formula, symmetry, system, theory, result
GaB5N3Sb3, C2, at 3 GPa, PBE+D3(BJ), longest B–neighbour distance in the first coordination sphere 1.531 Å; relative change in volume ΔV/V_0 -9.077 %
B3O6Y, No. 72, -2.4% biaxial strain in the (100) plane, DFT (r2SCAN), longest B–neighbour distance in the first coordination sphere 1.455 Å; ε_zz (z normal to the (100) plane) 1.702 %
Al3B5N8, No. 8, -2% uniaxial strain along [100], DFT (r2SCAN), longest B–neighbour distance in the first coordination sphere 1.696 Å; strain averaged over the two transverse directions 0.426 %
B2NP, No. 35, at 4 GPa, r2SCAN+D3(BJ), longest B–neighbour distance in the first coordination sphere 1.541 Å; relative change in volume ΔV/V_0 -9.678 %